1. Co2 Mo3 N1 in P4_132: DFT (r2SCAN) modulus of rigidity 97 GPa, Young's modulus 262 GPa
2. ε-Hf3N2: r2SCAN+rVV10 elongation of the Wulff polyhedron 1.08, flatness of the equilibrium crystal habit 1, area fraction of the dominant facet family in the Wulff shape 85 %, weighted surface energy of the Wulff shape 2.192 J/m2, 5 nm particle formation energy -1.414 eV/atom, sphericity Ψ of the equilibrium particle shape 0.85
3. (010) Lu1 Mo16 O48 Y15 surface in Cm: r2SCAN+U (remark: may be polar) surface energy per unit area 1.88 J/m2
4. BaMgPb in P4/nmm: r2SCAN+rVV10 E_f -0.65 eV/atom
5. Cu1 Rh48 W15 in Fmm2: DFT (r2SCAN) computed VBM–CBM gap 0.00 eV
6. Ni5Zn2Si in Cmmm, (310) surface, no spin: DFT (r2SCAN) surface energy per unit area 1.96 J/m2
7. (001) melilite-type Ba2CdGe2O7 surface, atoms: as cut: HSE06, as a correction to r2SCAN+rVV10 HSE06 ionization potential 2.53 eV, HSE06 electron affinity -2.14 eV
8. Au2 O7 Se2 in Pcca, nonmagnetic calculation: r2SCAN+rVV10 ρ_calc 6.31 g/cc, atomization energy per atom 3.45 eV/atom
9. Al2 O6 W1 in P4_2/mnm: r2SCAN+U ρ_calc 6.40 g/cc, decomposition energy ΔEd (compound minus competing phases) 4 meV per atom
10. Ca1 Cr1 F4 in I4/mcm: DFT (r2SCAN) weighted surface energy of the Wulff shape 0.65 J/m2, area fraction of the dominant facet family in the Wulff shape 42 %, flatness of the equilibrium crystal habit 1, elongation of the Wulff polyhedron 1.24, sphericity Ψ of the equilibrium particle shape 0.92, 5 nm particle formation energy -3.431 eV/atom
11. Sb3AsTe3 in R-3m: r2SCAN+D4 incompressibility 34 GPa
12. Ni13In9 in C2/m: RPBE N adsorption energy (RPBE) -0.07 eV
13. Cd2 S1 Se2 Zn1 in Cmc2_1: hybrid DFT (HSE06) computed minimum vertical gap between the valence and conduction bands 1.98 eV, computed fundamental gap including spin–orbit effects 1.90 eV
14. Co1 Mo1 O6 Sr2 in C2/m: r2SCAN+U net magnetization 0.00 μB/atom
15. Ag32 Hf1 Se32 Zr7 in I-42m: HSEsol ρ_calc 6.20 g/cc, decomposition energy ΔEd (compound minus competing phases) 23 meV per atom
16. geikielite (MgTiO3), (10-14) surface: DFT (r2SCAN) surface energy per unit area 1.16 J/m2